DFT results

| formula | symmetry | functional | result |
|---|---|---|---|
| BeSnF4 | P21/m | r2SCAN meta-GGA | density 3.91 g/cm³; energy above competing phases 4 meV/atom; cohesive energy 4.71 eV/atom |
| CsPd2Bi2 | I4/mmm | r2SCAN meta-GGA | theoretical band gap 0.00 eV |